{"compound": "SiO₂ on (001)-oriented Si", "system": "O atom (bonded to 2 Si at 1.60 to 1.65 Å with an angle of 129°; 3.4 Å from the defect's centre; 1.4 Å into the amorphous SiO2 from the interface) at a Si dangling bond (backed by three Si, a model of the Pb1 centre) (charge -1; 0.4 Å into the Si from the interface) in a stack", "method": "hybrid DFT (HSE06)", "remark": "one small model of the interface", "intrinsic-atomic-orbital (IAO) charge of O (ground state) [e]": -0.92}
{"compound": "bilayer of a-HfO₂ on top of a-SiO₂", "system": "O atom (bonded to 2 Si at 1.63 Å with an angle of 130°; 5.9 Å into the amorphous SiO2 from the interface) in a stack", "method": "hybrid DFT (HSE06)", "remark": "one small model of the interface", "intrinsic-atomic-orbital (IAO) charge of O (ground state) [e]": -0.91}